Calculated properties

When BH3(ad) on a Rh(211) slab preloaded with 1.7 acac ligands per nm² (1.78 nm² cell, acac: acetylacetonate) is calculated with r²SCAN+rVV10//rev-vdW-DF2 (remark: the same calculation in rev-vdW-DF2 missed its lab check on clean surfaces; the slab's lower magnetic state isn't used; the clean surface's cell may differ in width), the change in adsorption energy from the clean surface (positive if weaker) is 0.04 eV. We ran optB88-vdW//rev-vdW-DF2 on NH3 adsorbate on Ru(10-15) with a preadsorbed chd density of 1.2 nm⁻² (1.69 nm² cell, chd: 1,3-cyclohexadiene) (remark: the same calculation in rev-vdW-DF2 missed its lab check on clean surfaces; the clean surface's cell may differ in width) and found that its change in adsorption energy from the clean surface (positive if weaker) is 0.24 eV. When N_ad on Cp/Ir(111) with a Cp surface density of 1.9 nm⁻² (slab area 1.61 × 10⁻¹⁴ cm² per cell) is calculated with r²SCAN+rVV10//rev-vdW-DF2 (remark: the same calculation in rev-vdW-DF2 missed its lab check on clean surfaces; the layer has a lower arrangement that the search missed; the clean surface's cell may differ in width), the change in adsorption energy from the clean surface (positive if weaker) is 0.08 eV. When Mo((CH3)3CN)2(N(CH3)2)2 adsorbed on Mo(321) precovered with 7.8 O per nm² (slab area 1.67 × 10⁻¹⁴ cm² per cell) is calculated with r²SCAN+rVV10//rev-vdW-DF2 (remark: the same calculation in rev-vdW-DF2 missed its lab check on clean surfaces; the layer rearranges into a higher form than its reference, and a lower one may exist; it may split as it lands; an adsorbed state may be short-lived), the change in adsorption energy from the clean surface (positive if weaker) is 2.06 eV. We ran RPBE//rev-vdW-DF2 on Si2H6 on Si-terminated Mo3Si(110) with 8.9 Cl atoms per nm² preadsorbed (slab area 1.35 × 10⁻¹⁴ cm² per cell) (remark: the same calculation in rev-vdW-DF2 missed its lab check on clean surfaces; an adsorbed state may be short-lived; an adsorbate has partly split; it binds differently on the clean surface) and found that its change in adsorption energy from the clean surface (positive if weaker) is 0.93 eV. We ran r²SCAN+rVV10//rev-vdW-DF2 on SiHCl2 adsorption on CoSi(100) terminated by both Co and Si, bearing 1.9 preadsorbed ethylcyclopentadienyl ligands per nm² (slab area 1.56 × 10⁻¹⁴ cm² per cell) (remark: the same calculation in rev-vdW-DF2 missed its lab check on clean surfaces; the slab's lower magnetic state isn't used; the clean surface's cell may differ in width) and found that its change in adsorption energy from the clean surface (positive if weaker) is 0.23 eV. We ran optB88-vdW//rev-vdW-DF2 on Al(C2H5)3 adsorbed on Al-terminated RuAl(100) precovered with 1.9 dmbd per nm² (1.61 nm² cell, dmbd: 2,3-dimethylbutadiene) (remark: the same calculation in rev-vdW-DF2 missed its lab check on clean surfaces; the clean surface's cell may differ in width) and found that its change in adsorption energy from the clean surface (positive if weaker) is 0.64 eV.